First-principles data

crystal & space group & case & functional & remark & longitudinal electron mobility (∥ E, Monte Carlo) [cm²/Vs] \\
\hline
KInP & C2/m & bands: hse06, direction: fastest, kelvin: 300, field: 100, length: 50, screening: 0.078 & ensemble Monte Carlo (on r2SCAN's valleys corrected by HSE06, with an input set by hand) & with an input chosen by hand, with couplings borrowed from higher states & 160 \\
YBiO4 & C2/c & bands: hse06, direction: fastest, kelvin: 300, field: 300, length: 50 & ensemble Monte Carlo (on r2SCAN's valleys corrected by HSE06) & - & 160 \\
ZnBeS$_2$ & #115 & bands: hse06, direction: fastest, kelvin: 300, field: 100, length: 50 & ensemble Monte Carlo (on r2SCAN's valleys corrected by HSE06) & - & 240 \\
CsSi$_3$As$_3$ & #31 & bands: hse06, direction: fastest, kelvin: 300, field: 100, length: 50 & ensemble Monte Carlo (on r2SCAN's valleys corrected by HSE06) & with couplings borrowed from higher states & 360 \\
BiScO4 & P-421m & bands: hse06, direction: fastest, kelvin: 300, field: 300, length: 50 & ensemble Monte Carlo (on r2SCAN's valleys corrected by HSE06) & - & 220 \\
GaSe & #58 & bands: hse06, direction: fastest, kelvin: 300, field: 100, length: 50 & ensemble Monte Carlo (on r2SCAN's valleys corrected by HSE06) & with couplings borrowed from higher states & 190 \\